First-principles data

Crystal & System & Theory & Isotropic HFCC for ¹³C [MHz] & b(¹³C) (where A∥ = a + 2b) [MHz] & Spin density integrated over the atom's Voronoi cell [electrons] \\
\hline
4H-silicon carbide & Ga at the Si position, 4H polytype, charge 0, spin 1/2, on the hexagonal site of Si, about C1 symmetry, nucleus: C with 3 Si at 1.85 to 1.87 Å and 1 Ga at 2.06 Å, with the most spin & DD-PBE0 on HSE06 geometries & 13.0 & 17.6 & 0.174 \\